DFT results

crystal  space group  system  method  remark  substitution energy [eV]
NiSnO3  R3c  Fe substituting for Ni, 1 in 8  GGA-PBEsol  -  -0.41
ordered Ge0.4Si0.6  #80  B dopant on a Si site (B_Si) (next to 1 Ge and 3 Si), 1 in 24  r²SCAN+SOC  doubtful: it includes the strain energy of another functional's geometry  0.81
BaLaO  #129  Sr dopant on a La site (Sr_La), 1 in 8  r²SCAN  -  -0.01
Hg3Zn3SeTe5  Pm  Cd substituting for Hg (site 2 of 3), 1 in 6  r²SCAN  -  -0.74
La2FeIn8  #123  Ni dopant on a Fe site (Ni_Fe), 1 in 4  SevenNet-l3i5 (machine-learned potential)  not the ground state  -0.87
chalcopyrite AgInS2  I-42d  Ga substituting for In, 1 in 10  GGA-PBEsol  -  -0.33
HfTa5C6  #12  Ti dopant on a Ta site (Ti_Ta) (site 3 of 3), 1 in 15  r²SCAN  -  -0.88
HfTa2Nb3N6  P-6m2  Ti substituting for Ta, 1 in 8  PET-MAD-S 1.6 (machine-learned potential)  -  -1.40
Sc5GaN6  #47  O dopant on a N site (O_N) (site 2 of 4), 1 in 24  HSE  -  -2.88
hexagonal vanadium diboride  -  Cl dopant on a B site (Cl_B), 1 in 16  PET-OMAD-S (machine-learned potential)  -  8.16
Ca2RhPt3Si4  #21  As dopant on a Si site (As_Si) (site 3 of 3), 1 in 12  HSE  -  0.40
BaPdP  P213  B substituting for P, 1 in 16  r²SCAN+D3(BJ)+SOC  doubtful: it includes the strain energy of another functional's geometry  2.50
CuBS2  #122  As dopant on a B site (As_B), 1 in 10  vdW-DF3-opt1  -  2.70
IrGaAl4  #70  Ru dopant on an Ir site (Ru_Ir), 1 in 4  optB86b-vdW  doubtful: it includes the strain energy of another functional's geometry  1.20
B3Si  #74  Se dopant on a Si site (Se_Si) (site 1 of 2), 1 in 16  r²SCAN  -  0.40
SrZrGeO5  #15  Bi dopant on a Zr site (Bi_Zr), 1 in 4  MACE-MPA-0 (machine-learned potential)  -  7.24
ordered Hf1.5Zr0.5N  #12  O dopant on a N site (O_N) (next to 4 Hf and 2 Zr), 1 in 12  HSE  -  -1.49
Mg3ZnO4  Imm2  Cd substituting for Zn, 1 in 4  HSE  doubtful: it includes the strain energy of another functional's geometry  1.49
zirconium(IV) nitride  #166  O dopant on a N site (O_N) (3-fold site), 1 in 28  GGA-PBEsol  -  -1.92
CaZrTi2O7  #5  P dopant on an O site (P_O) (site 3 of 4), 1 in 21  SevenNet-0+D3(BJ) (machine-learned potential)  -  5.68
TaSn2S2Se4  #156  N dopant on a S site (N_S) (next to 3 Ta), 1 in 8  HSE06+D3(BJ)  -  0.89
La3CuSiS7  #173  Bi dopant on a Si site (Bi_Si), 1 in 4  optB86b-vdW  doubtful: it includes the strain energy of another functional's geometry  3.18
MgV4AlC2  #187  Tl dopant on an Al site (Tl_Al), 1 in 4  PET-MAD-S 1.6 (machine-learned potential)  -  1.50
Ta2Ru3Co3  #99  Ni dopant on a Co site (Ni_Co) (next to 4 Co, 4 Ru and 4 Ta), 1 in 12  r²SCAN  -  -0.51
Ti3HfCN3  Pm-3m  Zr substituting for Hf, 1 in 4  r²SCAN  doubtful  0.17
B5N4As  Imm2  Ge substituting for B (next to 3 N), 1 in 25  DFT-LDA  doubtful: it includes the strain energy of another functional's geometry  5.74
CoPt4Ni4  #139  Ag dopant on a Ni site (Ag_Ni), 1 in 12  rev-vdW-DF2  doubtful: it includes the strain energy of another functional's geometry  0.72
indium(III) antimonide-IV  #63  Mo dopant on an In site (Mo_In) (site 1 of 2), 1 in 12  GGA-PBEsol  -  2.22
CsCl-type ruthenium aluminide  -  Pb dopant on a Ru site (Pb_Ru), 1 in 16  r²SCAN  -  2.24
ZrTiMoIr  #216  Hf dopant on a Ti site (Hf_Ti), 1 in 8  DFT-LDA  doubtful: it includes the strain energy of another functional's geometry  0.03
rock-salt HfC  Fm-3m  Re substituting for Hf, 1 in 16  r²SCAN+SOC  -  3.59
Mg2LaAg  #216  K dopant on a La site (K_La), 1 in 8  r²SCAN  -  2.09